Calculated properties

crystal  symmetry  case  theory  calculated E_gap [eV]
Tl2CdGeTe4  I-42m  +2% uniaxial strain along [001]  PBE  0.5
AlCo₄InMn₂  R3̄m, No. 166  -  PBE  0.0
PtNiGe  Pm  +2% uniaxial strain along [001]  WC  0.0
ordered W₀.₅Mo₀.₅Te₂  P3̄m1, No. 164  -2% uniaxial strain parallel to [0001]  HSE06@PBE  1.0
As₄Nb₂P₃SbTa₂  Cm, No. 8  -1.5% equibiaxial strain in (010), other strain components zero  PBE  0.0
ordered Ge₀.₂₅Si₀.₇₅O₂  P3, No. 143  -  RPBE  5.0
NbSSe  -  2D sheet  LDA (VWN)+SOC  0.0
InAlO3  P63/mmc  on the lattice of InGaO3  GW (G0W0@PBE)  3.5